First-principles data

With HSE06 + transition-state theory with a kT/h prefactor, we obtain for an N vacancy in the near-interface region of Si3N4 on polar-face Al0.25Ga0.75N (5.8 Å into the Al0.25Ga0.75N from interface 2, the N face, (000-1), of Al0.25Ga0.75N against Si3N4, total charge +2, reaction: H in the N vacancy → the vacancy + H on a nearby anion) (remark: one path at one site in one model; the products have a lower arrangement; not checked against measurements) a log10 of the zero-point-corrected reverse rate per second (at 125 °C) of 5.2 and a log10 of the zero-point-corrected reverse rate per second (at 400 °C) of 8.6. Calculations on a Si dangling bond (backed by three O) near the interface of SiO2 on Si(001) (model 2) (2.6 Å into the amorphous SiO2 from interface 1, total charge 0, reaction: Si• + H2O → Si-OH + H) with r²SCAN + transition-state theory with a kT/h prefactor (remark: one path at one site in one model; the bonds that change differ from those named; the products have a lower arrangement; not checked against measurements) yield a log10 of the zero-point-corrected reverse rate per second (at 125 °C) of 2.1 and a log10 of the zero-point-corrected reverse rate per second (at 400 °C) of 6.8.